DFT results

Formula  Symmetry  Case  Method  Remark  Result
ordered In0.5Ga0.25Al0.25P  Cm, No. 8  -1.2% biaxial strain in the (100) plane  PET-OMat-S (machine-learned potential)  -  energy difference ΔE with respect to the unstrained lattice 3.263 meV per atom; mean in-plane normal stress in the tension-positive convention -1.843 GPa
MgSbSe2I  C2/m  +1.6% uniaxial strain along [100]  MACE-MPA-0 (machine-learned potential)  -  energy difference ΔE with respect to the unstrained lattice 0.628 meV per atom; uniaxial stress σ (positive in tension) 0.426 GPa
GeSi7  Pmm2  +2% uniaxial strain along [001]  r²SCAN  -  energy difference ΔE with respect to the unstrained lattice 3.328 meV per atom; uniaxial stress σ (positive in tension) 2.680 GPa
K1 O3 Ta1  Pm-3m, No. 221  -1.5% biaxial strain in the (110) plane  GGA-PBEsol  -  energy difference ΔE with respect to the unstrained lattice 7.861 meV per atom; mean in-plane normal stress in the tension-positive convention -6.494 GPa
Bi1 Cd1 F1 Sr1  P4/nmm, No. 129  -2% uniaxial strain along [110]  r2SCAN+D3(BJ)-ATM  -  energy difference ΔE with respect to the unstrained lattice 1.433 meV per atom; uniaxial stress σ (positive in tension) -0.957 GPa
4H-ZnS  P63mc  +6.75% shear strain between [1-100] and [11-20]  r²SCAN  -  energy difference ΔE with respect to the unstrained lattice 9.656 meV per atom; shear stress 2.338 GPa
Ca6Se3O2  C2/m  +0.5% biaxial strain in the (001) plane  r²SCAN  -  energy difference ΔE with respect to the unstrained lattice 0.415 meV per atom; mean in-plane normal stress in the tension-positive convention 0.587 GPa
NiAs-type NbS  P6_3/mmc, No. 194  -1% uniaxial strain along [1-100]  MACE-MPA-0 (machine-learned potential)  -  energy difference ΔE with respect to the unstrained lattice 0.722 meV per atom; uniaxial stress σ (positive in tension) -1.487 GPa
F2 O6 P2 Ti1  P-3m1, No. 164  -0.75% biaxial strain in the (0001) plane  optB88-vdW  doubtful: it relaxed to a cell whose proportions differ from the given one's by over 8%  energy difference ΔE with respect to the unstrained lattice 1.060 meV per atom; mean in-plane normal stress in the tension-positive convention -1.877 GPa
AlB2-type TiB2  P6/mmm  +2.4% biaxial strain in the (10-10) plane  PET-MAD-S 1.6 (machine-learned potential)  -  energy difference ΔE with respect to the unstrained lattice 15.02 meV per atom; mean in-plane normal stress in the tension-positive convention 11.42 GPa
Cu2 S3 Si1  Cmc2_1, No. 36  +0.75% biaxial strain in the (010) plane  r²SCAN  -  energy difference ΔE with respect to the unstrained lattice 0.992 meV per atom; mean in-plane normal stress in the tension-positive convention 1.207 GPa
ordered Mg0.5Cd0.25Zn0.25Se  P-4m2, No. 115  -1% biaxial strain in the (110) plane  GGA-PBEsol  -  energy difference ΔE with respect to the unstrained lattice 0.797 meV per atom; mean in-plane normal stress in the tension-positive convention -0.503 GPa
HP-Bi2O3  P31c  +1.6% biaxial strain in the (10-10) plane, other dimensions held  GGA-PBEsol  -  energy difference ΔE with respect to the unstrained lattice 2.599 meV per atom; mean in-plane normal stress in the tension-positive convention 1.598 GPa
face-centered cubic Pt  -  +1% biaxial strain in the (110) plane  PET-OMAD-S (machine-learned potential)  -  energy difference ΔE with respect to the unstrained lattice 2.365 meV per atom; mean in-plane normal stress in the tension-positive convention 2.653 GPa
NiAs-type BaO  P63/mmc  -3% biaxial strain in the (11-20) plane, other dimensions held  rigid-ion Morse (force field)  -  energy difference ΔE with respect to the unstrained lattice 17.23 meV per atom; mean in-plane normal stress in the tension-positive convention -4.684 GPa
wurtzite AlN  P6_3mc, No. 186  +0.5% uniaxial strain along [0001]  PBEsol+D3(BJ)  -  energy difference ΔE with respect to the unstrained lattice 0.184 meV per atom; uniaxial stress σ (positive in tension) 1.560 GPa
Ag2 Au1 Mg3 Pd6  C2/m, No. 12  +1.6% biaxial strain in the (001) plane  EAM (force field)  doubtful: it relaxed to a cell whose proportions differ from the given one's by over 8%  energy difference ΔE with respect to the unstrained lattice 4.468 meV per atom; mean in-plane normal stress in the tension-positive convention 2.553 GPa
CsCl-type MnRh  -  +0.8% biaxial strain in the (110) plane  CHGNet 0.3.0 (machine-learned potential)  -  energy difference ΔE with respect to the unstrained lattice 0.903 meV per atom; mean in-plane normal stress in the tension-positive convention 1.150 GPa
Ba1 Nb1 O6 Ta1  Cm, No. 8  -0.75% uniaxial strain along [001]  r²SCAN  -  energy difference ΔE with respect to the unstrained lattice 0.363 meV per atom; uniaxial stress σ (positive in tension) -0.999 GPa
BSeCl  Amm2  +2% uniaxial strain along [010]  r2SCAN+rVV10  -  energy difference ΔE with respect to the unstrained lattice 0.356 meV per atom; uniaxial stress σ (positive in tension) 0.302 GPa
ordered AgIn0.5Ga0.5SeTe  C2, No. 5  +2% biaxial strain in the (001) plane  PET-OMAD-S+D3(BJ) (machine-learned potential)  -  energy difference ΔE with respect to the unstrained lattice 5.036 meV per atom; mean in-plane normal stress in the tension-positive convention 1.480 GPa
BaCaAs2  P-6m2  -2% uniaxial strain along [1-100]  GGA-PBEsol  -  energy difference ΔE with respect to the unstrained lattice 2.169 meV per atom; uniaxial stress σ (positive in tension) -1.092 GPa
cinnabar-type CdTe  -  +1% uniaxial strain along [1-100]  r²SCAN  -  energy difference ΔE with respect to the unstrained lattice 0.434 meV per atom; uniaxial stress σ (positive in tension) 0.451 GPa
As2 Bi1 Cs1 Zn4  P4/mmm, No. 123  +2% uniaxial strain along [001], other dimensions held  HSE  -  energy difference ΔE with respect to the unstrained lattice 1.373 meV per atom; uniaxial stress σ (positive in tension) 0.847 GPa